formula & system & functional & remark & initial-state shift in La 3d core-electron binding energy (ΔCEBE) from its perfect-crystal value, for a single atom 2.1 Å from the defect center [eV] & La 3d binding energy shift from the defect-free crystal in the initial-state approximation, for one atom 2.7 Å from the defect centre (lower value of 2 site types at this distance) [eV] & mean La 3d BE shift vs. defect-free bulk in the initial-state approximation (2 atoms 2.7 Å from the defect centre, higher-valued of 2 groups at this distance) [eV] & initial-state shift in La 3d core-electron binding energy (ΔCEBE) from its perfect-crystal value, for a single atom 3.9 Å from the defect center [eV] \\
\hline
A-type lanthanum oxide & H-H pair (H_{i}–H_{i}), charge state +2, at the O site coordinated by 4 La at 2.37–2.45 Å & DFT (r2SCAN) & such values missed their lab check, which had only other elements & 0.18 & 0.23 & 0.42 & 0.22 \\